Computed values

Formula	Case	Theory	Nearest-neighbour Sc–Ir spacing (minimum) [Å]	QTAIM (Bader) atomic charge of the Sc solute [e]	Expansion normal to the boundary relative to the clean boundary [Å]
Sc at the Σ11 (113)[1-10] symmetric tilt grain boundary in fcc Ir	substituting for Ir, 1.17 solute atoms per nm²	DFT (r2SCAN)	2.75	1.63	0.02